Computed values

r²SCAN+rVV10 run on Rb6SeI2Cl2 [C2/m] finished: theoretical spin-orbit-corrected direct band-gap energy = 1.89 eV
r²SCAN+rVV10 run on TlGeIBr2 [Cm] finished: theoretical spin-orbit-corrected direct band-gap energy = 0.75 eV
r²SCAN+rVV10 run on CsPb2ScBr8 [P-1] finished: theoretical spin-orbit-corrected direct band-gap energy = 3.00 eV
r²SCAN+rVV10 run on K4CdBi2 [C2221] finished: theoretical spin-orbit-corrected direct band-gap energy = 0.46 eV